Computed values

compound	system	method	remark	C_Q(¹⁷O) [MHz]
amorphous In-Zn-O with In:Zn = 5:1	O atom (bonded to 3 In; 3.96 Å from the defect) at an O vacancy (charge +2; the missing O was bonded to 4 In; nearest metals In at 2.2 Å, In at 2.2 Å, In at 2.4 Å, In at 2.4 Å and In at 3.0 Å)	HSE06 on r2SCAN geometries	such values missed their lab check; a learned potential made the glass	6.34